First-principles data

[r²SCAN] Y2Be3Si9O24 [P6/m]: net magnetization = 0.0 μB per atom
[r²SCAN+rVV10] Tl3SbTe3 [R3m]: net magnetization = 0.0 μB per atom
[HSE] Ruddlesden-Popper Ba2SnO4: net magnetization = 0.0 μB per atom
[GGA-PBEsol] lithium copper antimonide LiCuSb [F-43m]: net magnetization = 0.0 μB per atom
[r²SCAN] KBCH6 [R3m]: net magnetization = 0.0 μB per atom
[r²SCAN] cesium gallium sulfide CsGaS3 [Cc]: net magnetization = 0.0 μB per atom
[r²SCAN] potassium tin fluoride KSnF3 [P-1]: net magnetization = 0.0 μB per atom
[HSE06+D3] MgZn(OH)4 [P-3m1]: net magnetization = 0.0 μB per atom
[r²SCAN+rVV10] K2IrSe6 [R-3]: net magnetization = 0.0 μB per atom
[r²SCAN] Sc2Cu [I4/mcm]: net magnetization = 0.4 μB per atom
[r²SCAN+rVV10] ZnSnSe2 [R3m]: net magnetization = 0.0 μB per atom
[r²SCAN+rVV10] Cs2SeI4 [I4/mmm] (remark: the magnetic order is undecided): net magnetization = 0.0 μB per atom
[r²SCAN] Li3NbS4 [I-42m]: net magnetization = 0.0 μB per atom
[r²SCAN+rVV10] LiBiSb2 [P4/mmm]: net magnetization = 0.0 μB per atom
[r²SCAN+D4] BiAsTe2S [P3m1]: net magnetization = 0.0 μB per atom
[GGA-PBEsol] LaBi3O4S2 [Pm]: net magnetization = 0.0 μB per atom